Simulation summary

InBAsSb in R3m
functional: DFT-PBE
calculated density: 5.621 g/cc
average nearest-neighbor distance: 2.296 angstrom
a: 4.027 angstrom
c: 20.34 angstrom
average nearest-neighbor distance at the 4-coordinate B site: 2.346 angstrom

HfMoN2 in P4/mmm, tetragonal
functional: SevenNet-0 (machine-learned potential)
atomic volume: 11.0 Å³/atom